TaMoN [P4/nmm, tetragonal], substitutional Ag on the Mo site (AgMo), doped with 12.5% silver | r2SCAN meta-GGA | cell parameter a: 3.060 angstrom | c-axis length: 7.962 angstrom | average distance from the dopant atom to the nearest neighboring atom: 2.417 angstrom | change in cell volume per atom: 0.727 %